{"formula": "Ca2SrCl6", "sg": "C2/c", "xc": "HSE06 hybrid DFT", "calculated least direct gap [eV]": 6.43}
{"formula": "AuCsS", "sg": "Pmma", "xc": "r²SCAN+rVV10", "calculated least direct gap [eV]": 1.88}
{"formula": "LiPt2Zn", "sg": "P4/mmm", "xc": "r2SCAN meta-GGA", "shear modulus [GPa]": 62, "Young's modulus [GPa]": 163}
{"formula": "Zr2Co3Sn", "sg": "P-3m1", "xc": "r2SCAN meta-GGA", "energy of formation [eV per atom]": -0.36}